## KNbSe₂ in #194, -2% biaxial strain parallel to (0001)
GGA-PBE results
minimum optical phonon frequency ω_min at the Γ point (imaginary modes negative): 38.03 cm^-1

## ordered Ga₀.₅Al₀.₅P in #26, uniaxial [001] strain of +1.2%
GGA-PBEsol results
minimum optical phonon frequency ω_min at the Γ point (imaginary modes negative): 74.93 cm^-1
average high-frequency dielectric constant: 9.446
long-wavelength refractive index n_∞ averaged over polarisation directions: 3.074

## SrAgNiAs2 in I-4m2
GGA-PBEsol results
minimum optical phonon frequency ω_min at the Γ point (imaginary modes negative): 35.33 cm^-1

## CuPt-ordered InAs₀.₅Sb₀.₅
WC results
minimum optical phonon frequency ω_min at the Γ point (imaginary modes negative): 36.02 cm^-1